| Formula | Space group | Case | Theory | Remark | Result |
|---|---|---|---|---|---|
| the aqueous oxidation of the Ge-Ge bond of Ge(GeH3)2(OH)-GeH3 (a cluster model of germanium) by H2O2 with HF | - | 3 further explicit waters, etchant at 1 mol/L, its parts already together, multistep oxidation | ωB97M-V/SMD//B3LYP-D4 | this method missed its lab check; ωB97M-V's barriers for Ge and SiGe are far above those from measured etch rates | Gibbs free energy of activation ΔG‡ at 25 °C for the greatest climb from the reactants or any previously reached minimum 137.1 kJ mol⁻¹; log10(k_Eyring/s⁻¹) per bond at 25 °C with 1 mol/L pre-associated etchant -11.2 |
| fluorinated wurtzite ZnO(10-10), with 11.9 F per nm² | - | ligand transfer F* + TiBr4 → Br* + TiFBr3, which hands Br to a top Zn atom (originally bonded to 4 F and 1 O), 1.34 nm² cell | RPBE//r²SCAN+rVV10 | not checked against measurements; the surface is metastable, as it has a lower form | E_rxn, isolated reactants to isolated products -0.78 eV; energy change from the separated reactants to the products as adsorbed, desorption not included 0.00 eV; E_des(product) -0.77 eV |
| diamond cubic silicon | - | (Au_Si–Si_i) defect complex, net spin 1 μB at charge 0 and 0 μB at charge -1, in a metastable form at charge -1 | DD-r²SCAN | it has rearranged away from the named sites; one charge is never the lowest (negative U); such values missed their lab check | photon energy of vertical emission on electron capture at charge 0, if radiative 0.07 eV; vertical absorption energy for exciting an electron from the defect at charge -1 to the conduction band 0.08 eV; vertical photoluminescence energy for hole capture at charge -1 1.06 eV; vertical absorption energy for exciting a valence band electron to the defect at charge 0 1.08 eV |
| free-standing (101) slab of tetragonal (P42/nmc) HfO2 with 6 cation layers | - | indexed on a 3.6 × 3.6 × 5.2 Å cell, with 2 H2O taken up on each face, doped with 2 Y for Hf and 1 O vacancy per 45 Å² cell, dopants in the outermost cation layer at the face with the lower vacuum level before doping | r²SCAN on r²SCAN+rVV10 geometries | not checked against measurements; includes the doped film's leaving its phase; sensitive to the arrangement of H | doping-induced shift in the vacuum-level offset (high-E_vac side minus low-E_vac side, as assigned before doping) 3.16 eV |
| adsorbed CH3NCH2 on Al-terminated Al3Ti(110) carrying 8.6 pre-adsorbed C per nm² | - | 1.4 nm² cell | RPBE//rev-vdW-DF2 | the same calculation in rev-vdW-DF2 missed its lab check on clean surfaces; the surface itself rearranges; the layer rearranges into a lower form than its reference; the layer has a lower arrangement that the search missed; may include a further rebuilding of the surface | adsorption energy ΔE_ads (exothermic negative) -2.04 eV |
| reaction Mo((CH3)3CN)(N(CH3)2)2* → Mo((CH3)3CN)(N(CH3)2)* + N(CH3)2* on Mo/Si-terminated tetragonal MoSi2(110) | - | - | r²SCAN+rVV10//rev-vdW-DF2 | this method puts whole depositions too far uphill | reaction energy relative to isolated adsorbed species, without coadsorbate interactions 0.09 eV |
| ZrO2(-111) (monoclinic, fluorinated surface, 18.0 F/nm²) | - | reaction Zr(acac)3* + F* + Hacac(g) → Zr(acac)4* + HF(g) at a top Zr atom (originally bonded to 6 F; already out on the surface, 6.4 Å from its lattice site), in a rebuilt form of the surface, 1.33 nm² cell | rev-vdW-DF2//r²SCAN+rVV10 | not checked against measurements; a state may be metastable; crowded by its periodic images; the surface has many rebuilt forms, and lower ones may exist; the surface is metastable, as it has a lower form | reaction energy of the ligand's uptake 0.75 eV |
| h-BN | P63/mmc | Mg on B's site next to N on B's site, at the measured lattice, charge -1 | r2SCAN meta-GGA | such values missed their lab check | initial-state N 1s core-level binding energy shift relative to the pristine crystal for an atom 3.2 Å from the defect center 0.35 eV |
| oxygen vacancy near the GeO2/Ge(001) interface | - | 5.1 Å into the amorphous GeO2 from interface 2, total charge 0, reaction: Ge-Ge + a free H atom → Ge• + H-Ge, or a bridge of H | r²SCAN+rVV10 | one path at one site in one model; a doubtful saddle; may include a change elsewhere in the stack; no saddle lies above both ends; not checked against measurements | reverse reaction barrier 2.15 eV |
| WO2Cl2_ad on the Si termination of tetragonal WSi2(112) already bearing H adatoms at an areal density of 7.2 nm⁻² | - | 1.24 nm² cell | RPBE//rev-vdW-DF2 | the same calculation in rev-vdW-DF2 missed its lab check on clean surfaces; the layer rearranges into a higher form than its reference, and a lower one may exist | adsorption energy ΔE_ads (exothermic negative) -1.01 eV |
| Ge(100)(2×1)-H (one H atop each dimer atom) with 3.1 F per nm² substituted for H | - | removal of one surface atom as GeF(g), 1.28 nm² cell | rev-vdW-DF2//r²SCAN+rVV10 | not checked against measurements; an upper bound | lowest removal energy found among the sites, with any ligands supplied by the surface 4.19 eV |
| hydroxylated In2O3 (bixbyite) (111), 3.4 bridging OH/nm^2 | - | reaction O-H* + Sn(iPr)(NMe2)3 → O-Sn(iPr)(NMe2)2* + HNMe2 (first ligand exchange), 1.78 nm² cell | r²SCAN+rVV10 | this method missed its lab check on barriers; the path ends above the lowest product, and the step's own rise may be far lower | energetic span δE, max(Ej − Ei) with state j after state i, desorption included 0.90 eV |